With r²SCAN+SOC, we obtain for Ba2BrClH2O2 [P3m1] a V/N of 22.9 Å^3/atom.
Calculations on chalcopyrite BCuS2 with PET-OMat-S (machine-learned potential) yield a κl,avg (300 K) of 8.551 W/(m K), a κL (⊥ c, 300 K) of 8.123 W/(m K), a κL,c(300 K) of 9.408 W/(m K) and a mean κ_lat of the monoisotopic crystal at T = 300 K of 8.674 W/(m K).
Calculations on CdS3Te2Zn4 [R3m] (external pressure of 2 GPa) with Stillinger-Weber (force field) (remark: without LO-TO splitting) yield a highest optical phonon frequency at Γ of 451 1/cm.
Calculations on CoSnTa [F-43m] (using the VCoSn cell parameters) with HSE yield a calculated minimum vertical band gap of 2.001 eV and a maximum atom-resolved spin moment of 0.000 Bohr magnetons.
With DFT-LDA, we obtain for Nb3Ta4 [P6/mmm] ((0001) biaxial strain, ε = -3.6%) a DOS near EF (about ±0.2 eV) of 0.831 states/eV per atom.
With HSE, we obtain for NO2TiY [I2_12_12_1] a V/N of 11.4 Å^3/atom.
With r²SCAN, we obtain for CuGa2Pd [Fm-3m] a minimum optical phonon frequency ω_min at the Γ point (imaginary modes negative) of 107.0 1/cm.
With GGA-PBEsol, we obtain for Ca2S3Y [P-3m1] a bulk resistivity at room temperature of 30.7 μΩ·cm.